First-principles data

With PBEsol, we obtain for the (001) surface of BaNiSb (P213) (3.4 Å film) a surface energy γ of 0.72 J/m^2.
Calculations on Ge(N) (6-fold site) in wurtsalt ZnZrN2 (1 out of 18) with GW (G₀W₀@HSE06) yield a calculated HOMO-LUMO gap of 0.946 eV.
Calculations on a (100)-oriented surface of orthorhombic BaZnO2 (barium zinc oxide) (Pna21, orthorhombic) (12.6 Å thick film) with MS0 (remark: doubtful: it includes the strain energy of another functional's geometry) yield a surface energy γ of 0.48 J/m^2.
Calculations on Cr(Cu) in monoclinic CuAuF5 (C2/c, monoclinic) (1 out of 4) with rVV10 yield an energy of substitution of -3.87 eV.